Computed values

low-density amorphous InGaZnO₄ (5.53 g/cm³), Zn atom (neighbours O at 1.80, 1.82 and 2.12 Å; nearest metal Zn at 2.80 Å; 2.61 Å from the defect) at an O vacancy (charge +1; the missing O was bonded to 2 Ga and 2 Zn; nearest metals Zn at 1.8 Å, Ga at 2.1 Å, Ga at 2.4 Å, Zn at 2.6 Å and Ga at 3.1 Å) by r2SCAN (remark: a learned potential made the glass; this form is never the stable one in HSE06) => net s spin on the atom (in its PAW sphere) -0.002 electrons, net p spin on the atom (in its PAW sphere) -0.002 electrons, net d spin on the atom (in its PAW sphere) 0.004 electrons